formula, space group, system, functional, remark, result
CoMn, Pm-3m, -, BLYP, -, magnetic moment 2.02 μ_B/atom
calcium ruthenium silicide (Ca2RuSi2), C2/m, -, hybrid DFT (HSE06), doubtful: it includes the strain energy of another functional's geometry, formation enthalpy -0.60 eV atom⁻¹
antimony oxysulfide (Sb2OS2), Cmc2_1, "(100) slab, 5.8 Å thick film", DFT (r2SCAN), "doubtful: the cells may differ in a second way, such as a distortion that only some of them made, so their differences needn't come from the stated change", ionisation energy 5.34 eV
calcium indium oxide (Ca6InO8), Fm-3m, "neutral antisite In on the Ca sublattice (InCa), 30-atom supercell", DFT-PBEsol, -, D(E) averaged from about 0.4 eV below to about 0.4 eV above EF 0.470 states/eV per atom